DFT results

NaRa2O6Br (space group Fm-3m), -1.5% biaxial strain in the (001) plane, other dimensions held / HSE06 / theoretical Eg: 2.93 eV
MnPt5 (space group Cmmm), +2% biaxial strain in the (010) plane / HISS / theoretical Eg: 0.00 eV
Br3H4NSn (space group R3) / HSE06 / theoretical Eg: 2.90 eV
BaCu2Sb2 (space group P4/nmm) / LDA (VWN) / theoretical Eg: 0.00 eV
Cs2ZnSiTe4 (space group I-42m) / GW (G0W0@PBE) / theoretical Eg: 2.38 eV
LaNbO6Sr2 (space group C2/m) / HSE06 / theoretical Eg: 4.71 eV
F6PbZn (space group R-3) / vdW-DF-cx / theoretical Eg: 2.04 eV
pyroxene-type BiGaO3, +1.5% (010) biaxial strain, out-of-plane dimension fixed / r²SCAN / theoretical Eg: 2.39 eV
Ga5RhSc (space group P4/mmm) / HISS / theoretical Eg: 0.00 eV
CsS4TlY2 (space group P-6m2) / HSE06 / theoretical Eg: 2.71 eV
Tl3VO4 (space group Imm2) / r²SCAN / theoretical Eg: 2.81 eV
Cd4SSe3 (space group Pm), +0.8% (001) biaxial strain / HSE06 / theoretical Eg: 1.59 eV
rock salt InSe (space group Fm-3m), +1.5% (001) biaxial strain / r²SCAN / theoretical Eg: 0.00 eV [measured: unstrained InSe (phase not stated): band gap = 1.26 eV (direct)]
HfSSe3Ti (space group P3m1), at a pressure of 1 GPa / LDA / theoretical Eg: 0.00 eV
Ni3Rh (space group I4/mmm) / r²SCAN / theoretical Eg: 0.00 eV
Al3NP2 (space group P63mc), at a pressure of 2.5 GPa / BLYP / theoretical Eg: 0.29 eV
AsCuZn (space group P63mc) / SOGGA / theoretical Eg: 0.00 eV
NiSiTa (space group F-43m), +2% (001) biaxial strain, out-of-plane dimension fixed / HISS / theoretical Eg: 0.00 eV
Al2Na2SSe3 (space group C2) / DSH / theoretical Eg: 4.79 eV
Br2Fr2I3P (space group Cm) / HSE06 / theoretical Eg: 2.83 eV
MnBeZn2O4 (space group I-42m), on the lattice of MgBeZn2O4 / WC / theoretical Eg: 0.00 eV
Cs2SnBrCl3I2 (space group Fmm2) / TASK / theoretical Eg: 2.05 eV
Cd6S5Se (space group C222) / M06-HF / theoretical Eg: 6.57 eV
Na2AuH5 (space group I4mm) / HSE06 / theoretical Eg: 1.70 eV
Al2BLaRu2 (space group P4/mmm) / SCAN / theoretical Eg: 0.00 eV
Cd2SSe (space group P-4m2), +3% (110) biaxial strain / TASK / theoretical Eg: 2.04 eV
InAlN2 (space group R3m), -1.5% biaxial strain in the (10-10) plane / GW (G0W0@PBE) / theoretical Eg: 1.80 eV [measured: Al0.5In0.5N (alloy, wurtzite, P63mc): optical gap = 2.56 eV (film, sputtered on sapphire, degenerate n-type 10^20-10^21 cm-3, Burstein-Moss shifted)]
CaC2-type BaO2 / GLLB-SC / theoretical Eg: 5.51 eV
Br6CdRhTl (space group P312) / rMS-RPBEl / theoretical Eg: 1.85 eV
Si2TaW (space group Amm2) / HSE03 / theoretical Eg: 0.00 eV
AlAsSnSe (space group P3m1) / DD-RSH-CAM / theoretical Eg: 1.36 eV
Cu2ZnSnS4 (space group Pmn21) / PBEsol (remark: doubtful: the gap is so narrow that the bands may be crossed or inverted) / theoretical Eg: 0.04 eV